Simulation summary

compound	symmetry	method	remark	result
Zr5Ga2Sn2	Cmce	r2SCAN	-	permittivity at 633 nm (ε1) 3.8; permittivity at 633 nm (ε2) 16
O9 Os2 Ra3	R-3m, rhombohedral	r2SCAN	-	formation energy -2.05 eV per atom
O7 Pt2 Sr2	Fd-3m, cubic	r2SCAN	metallic, and in good metals electrons carry most of the heat	bulk over shear modulus 2.26; longitudinal sound speed 5.66 km/s; transverse sound speed 2.99 km/s; mean sound speed 3.34 km/s; Debye temperature 422 K; minimum lattice thermal conductivity 1.2 W/(m K)
Pb2HgO2F2	C2/m	HSE06	-	calculated least direct gap 3.83 eV; calculated band gap with spin-orbit coupling 3.48 eV; calculated least direct gap with spin-orbit coupling 3.70 eV